HSE06 ΔSCF on r²SCAN geometries run on low-density a-InGaZnO₄ model with ρ = 5.53 g·cm⁻³, defect-free, quenched sample 1 (remark: such values missed their lab check; a learned potential made the glass) finished: shift in the average binding-energy separation (O 1s minus In 3d) with respect to crystalline In₂O₃ = -0.03 eV, shift of the average ΔBE (O 1s − Ga 2p) from its value in crystalline β-Ga₂O₃ = -0.38 eV, shift in the average binding-energy separation (O 1s minus Zn 2p) with respect to crystalline ZnO = -0.40 eV